Au2SeCl2 [P-1] was studied in SCAN+rVV10, where its computed max. energy gap near EF equals 1.161 eV and its computed HOMO-LUMO energy gap ΔEHL equals 0.433 eV.
The (110) surface plane of TaInO3 [C2/m] (12.5 Å slab) was studied in MS1, where its IP equals 5.58 eV.
The (100) surface plane of Al5Pd2Zr [I4/mmm] (6.1 Å slab) was studied in DFT-PBEsol, where its surface energy equals 1.77 J m-2.
FeN4 [P-1] was studied in PBEsol+SOC, where its mean density of states in a window of roughly ±0.2 eV centred on EF equals 0.327 states/eV per atom, its largest atomic spin magnetic moment equals 0.129 Bohr magnetons and its largest single-atom μ_orb (magnitude) equals 0.003 Bohr magnetons.